crystal, space group, theory, remark, energy of mixing from AuAg2 and CuAg2 in the Immm structure [meV/atom]
CuAuAg₄, "C2/m, no. 12", HSE06 hybrid DFT, doubtful: the cell and its end members may not have kept one structure, 7.116
Cu₃AuAg₈, "C2/m, no. 12", SOGGA, doubtful: the cell and its end members may not have kept one structure, 17.31